formula & system & theory & remark & result \\
\hline
perovskite SrTiO$_{3}$:Nd,Al (6 Nd_Sr + 6 Al_Ti per 8 f.u.) & one quasi-random cell, stress-free, space group Amm2, pseudocubic axes a ≤ b ≤ c & PBEsol on r²SCAN+rVV10 geometries & not checked against measurements & mean Al Born charge Z* parallel to a 2.94 e; avg. Al Born effective charge (BEC, bb component) 3.22 e; average c-axis Born charge of aluminum 3.22 e; mean Ti Born charge Z* parallel to a 6.80 e; avg. Ti Born effective charge (BEC, bb component) 5.22 e; average c-axis Born charge of titanium 5.22 e \\
(Al, Mo) co-doped rutile TiO$_{2}$ with 2 Al and 1 Mo on Ti sites in 8 formula units & lowest-energy atomic arrangement found, Imm2 after optimization at zero stress, referred to ideal rutile axes a ≤ b & PBEsol on r²SCAN+rVV10 geometries & not checked against measurements; functionals give different space groups & mean Al Born charge Z* parallel to a 4.06 e; avg. Al Born effective charge (BEC, bb component) 4.06 e \\